compound; space group; case; functional; remark; result; lab value
Cu2O(111) surface; Pn-3m; film thickness 7.5 Å; HSE03; -; electron affinity 4.01 eV; Cu2O (cuprite, Pn-3m): electron affinity 3.1 eV (300 K, approximate value)
InS; P6_3/mmc; -; DFT-LDA; -; hole mass (harmonic mean over directions) 0.211 m_e; -
MgCdZn2Te4; Cm; (010) surface, 8.8 Å film; PBE0@PBE; -; ionization energy 6.23 eV; -
ordered Cs0.5Rb0.5Au; P4/mmm; -; r²SCAN; -; volume 37.0 Å³/atom; -
InAl2P2As; P3m1; -; GFN1-xTB (tight binding); -; bulk modulus 67 GPa; -
Sr2MgH6; P-3m1; (10-10) surface, 18.7 Å film; PBE0@PBE; -; electron affinity 0.70 eV; -
ordered NiGe0.5Si0.5(010) surface; P2_1/m; film thickness 5.1 Å; GGA-PBE; -; surface energy 1.55 J/m2; -
Ir2Pd; I4/mmm; neutral Vac_Ir center, 27-atom supercell, Pd-rich conditions; GGA-PBE; -; defect formation energy 1.49 eV; -
beta-Si3N4; P63/m; C substituting for N (site 1 of 2), 1 in 16; mBJ; -; "net spin moment of the cell 1 μB; largest spin moment on one atom 0.412 μB"; -
ordered Sn0.5Ge0.5; P6_3mc; As_Ge center, 1 out of 18; GGA-PBEsol; doubtful; substitution energy 0.20 eV; -
Fe3Pt4Ni5; Pmmm; Zn_Pt center (site 1 of 2), dopant: Zn, 25%; WC; -; "density of states within about 0.4 eV of the Fermi level 0.927 states/eV per atom; spin polarisation near the Fermi level -53.59 %; net spin moment of the cell 12.95 μB; largest spin moment on one atom 2.990 μB"; -
HfGeO4(010) surface; Cmmm; film thickness 6.7 Å; GGA-PBE; -; electron affinity 5.40 eV; -
TaPtSe4; P-3m1; neutral Pt_i center, 24-atom supercell, referenced to the pure elements; r²SCAN+rVV10; doubtful: it includes the strain energy of another functional's geometry; defect formation energy 1.08 eV; -
Hf3S4Se2; C2/m; -; PBE+D3(BJ); -; "lattice constant a 18.88 Å; lattice constant b 3.638 Å; lattice constant c 5.902 Å; density 6.733 g/cm³; mean distance to the nearest neighbour 2.556 Å; β of the conventional cell 90.88 °"; -
monoclinic Ga2S3; Cc; -; DFT-LDA; -; shortest distance between two atoms 2.210 Å; -
Pb3ZrSn2O9; Amm2; -; GGA-PBEsol; -; volume 14.0 Å³/atom; -